Calculated properties

formula, case, theory, remark, result
amorphous Al₂O₃ surface with an OH density of 7.2 nm⁻², "reaction O-H* + Mo(NMe2)4 → O-Mo(NMe2)3* + HNMe2 (Mo(NMe2)4 = tetrakis(dimethylamido)molybdenum) at a full inhibitor layer of bis(dimethylamino)dimethylsilane (bound by SiMe2(NMe2)2 + H* → SiC4H12N* + C2H7N; 1.8 per nm²), less one molecule per cell,, cell footprint 1.11 nm², gas pressure set to 10 Pa", transition-state theory on r2SCAN+rVV10, not checked against measurements; an unconfirmed saddle; its electronic state is in doubt; one patch of a glass that a learned potential made; the slab has a lower form; with estimated vibrations, "log10 of the net rate per site in s⁻¹, ignoring competing reactions (150 °C) 3.9; log10 of the net rate per site in s⁻¹, ignoring competing reactions (250 °C) 2.2; log10 of the net rate per site in s⁻¹, ignoring competing reactions (350 °C) 0.8"
amorphous SiO₂ surface with an OH density of 4.1 nm⁻², "reaction [C8H10O2Si]H* + RuO4 → [C8H10O2Si]ORuO2(OH)* at a full inhibitor layer of trimethoxy(phenyl)silane (bound by SiPh(OMe)3 + H* → SiC8H11O2* + CH4O; 2.1 per nm²), cell footprint 1.45 nm², gas pressure set to 10 Pa", transition-state theory on HSE06-D3(BJ)//r2SCAN+rVV10, not checked against measurements; its electronic state is in doubt; one patch of a glass that a learned potential made; the slab has a lower form; with estimated vibrations, "log10 of the net rate per site in s⁻¹, ignoring competing reactions (150 °C) -2.7; log10 of the net rate per site in s⁻¹, ignoring competing reactions (250 °C) -2.2; log10 of the net rate per site in s⁻¹, ignoring competing reactions (350 °C) -1.8"
"Ru (0001), bare", "reaction HfI4 → HfI3* + I* at a full inhibitor layer of pyridine (bound by pyridine → pyridine*; 2.5 per nm²), cell footprint 1.57 nm², gas pressure set to 10 Pa", transition-state theory on optB88-vdW//r2SCAN+rVV10, "not checked against measurements; from a constrained structure, not a true saddle; the inhibitors move aside, over an unknown barrier; the product can fall back, so it assumes a further step that takes 1 s; with estimated vibrations", "log10 of the net rate per site in s⁻¹, ignoring competing reactions (150 °C) 4.0; log10 of the net rate per site in s⁻¹, ignoring competing reactions (250 °C) 1.7; log10 of the net rate per site in s⁻¹, ignoring competing reactions (350 °C) -0.8"
"W (110), bare", "reaction Mo(C6H6)2 → C12H11Mo* + H* (by C-H scission) at a full inhibitor layer of acetylacetone (enol) (bound by Hacac → C5H7O2* + ½ H2; 2.7 per nm²), cell footprint 1.48 nm², gas pressure set to 10 Pa", transition-state theory on rev-vdW-DF2//r2SCAN+rVV10, "not checked against measurements; a structure isn't fully relaxed; assumes that the H is carried off; from a constrained structure, not a true saddle; the top may be a constrained point on the way into the layer; with estimated vibrations", "log10 of the net rate per site in s⁻¹, ignoring competing reactions (150 °C) -32.3; log10 of the net rate per site in s⁻¹, ignoring competing reactions (250 °C) -26.4; log10 of the net rate per site in s⁻¹, ignoring competing reactions (350 °C) -22.4"
pristine TiN(100), "reaction [C5H4N]* + Ru(chd)(CO)3 → [C5H4N]Ru(chd)(CO)2* + CO (Ru(chd)(CO)3 = tricarbonyl(1,3-cyclohexadiene)ruthenium) at a full inhibitor layer of pyridine (bound by pyridine → C5H4N* + ½ H2; 4.5 per nm²), less one molecule per cell,, cell footprint 1.78 nm², gas pressure set to 10 Pa", transition-state theory on r2SCAN+rVV10, "not checked against measurements; a by-product's leaving isn't counted; a spectator ligand has slipped on or left its metal; from a constrained structure, not a true saddle; other bonds change too; with estimated vibrations", "log10 of the net rate per site in s⁻¹, ignoring competing reactions (150 °C) -26.6; log10 of the net rate per site in s⁻¹, ignoring competing reactions (250 °C) -22.1; log10 of the net rate per site in s⁻¹, ignoring competing reactions (350 °C) -18.9"
"amorphous Si₃N₄, surface groups: 4.3 NH₂/nm² + 4.3 NH/nm²", "reaction NH2* + PhCOOH → C7H5O2* + NH3 (PhCOOH = benzoic acid), cell footprint 1.16 nm², gas pressure set to 10 Pa", transition-state theory on r2SCAN+rVV10, this method missed its lab check on sticking probabilities; its edge-sharing tetrahedra may be unusually reactive; one patch of a glass that a learned potential made; the slab has a lower form, "log10 of the net rate per site in s⁻¹, ignoring competing reactions (150 °C) 0.7; log10 of the net rate per site in s⁻¹, ignoring competing reactions (250 °C) 0.4; log10 of the net rate per site in s⁻¹, ignoring competing reactions (350 °C) 0.1; log10 of the net rate per site in s⁻¹, ignoring competing reactions (450 °C) 0.0"
amorphous HfO₂ surface with an OH density of 6.7 nm⁻², "reaction SiMe2(nBu)(NMe2) → SiMe2(nBu)* + NMe2* (SiMe2(nBu)(NMe2) = butyl(dimethylamino)dimethylsilane), cell footprint 1.19 nm², gas pressure set to 10 Pa", transition-state theory on ωB97M-V//r2SCAN+rVV10, "r2SCAN+rVV10 missed its lab check on sticking probabilities; a lower path may exist; crowded by its periodic images; one patch of a glass that a learned potential made; the product can fall back, so it assumes a further step that takes 1 s; with estimated vibrations", "log10 of the net rate per site in s⁻¹, ignoring competing reactions (150 °C) -22.0; log10 of the net rate per site in s⁻¹, ignoring competing reactions (250 °C) -19.9; log10 of the net rate per site in s⁻¹, ignoring competing reactions (350 °C) -19.5; log10 of the net rate per site in s⁻¹, ignoring competing reactions (450 °C) -19.3"
"Mo (110), bare", "reaction Mo(PhEt)2 → C16H19Mo* + H* (by C-H scission; Mo(PhEt)2 = bis(ethylbenzene)molybdenum) at a full inhibitor layer of trimethoxy(propyl)silane (bound by Si(nPr)(OMe)3 → SiC5H13O2* + CH2O* + ½ H2; 2.0 per nm²), less one molecule per cell,, cell footprint 1.54 nm², gas pressure set to 10 Pa", transition-state theory on optB88-vdW//r2SCAN+rVV10, "not checked against measurements; from a constrained structure, not a true saddle; with estimated vibrations", "log10 of the net rate per site in s⁻¹, ignoring competing reactions (150 °C) 4.2; log10 of the net rate per site in s⁻¹, ignoring competing reactions (250 °C) 4.1; log10 of the net rate per site in s⁻¹, ignoring competing reactions (350 °C) 4.1"